First-principles data

LDA run on SiS2 (P63/mmc) finished: density of states within about 0.2 eV of the Fermi level = 0.170 states/eV per atom, energy relative to the I-42d structure = 457.7 meV/atom
LDA run on iron monosulfide, two-dimensional (2D) nanosheet, +0.75% uniaxial strain in its plane, at right angles to a shortest lattice vector finished: density of states within about 0.2 eV of the Fermi level = 0.482 states/eV per atom, energy relative to the unstrained cell = 0.139 meV/atom, uniaxial stress, positive in tension = 0.286 N/m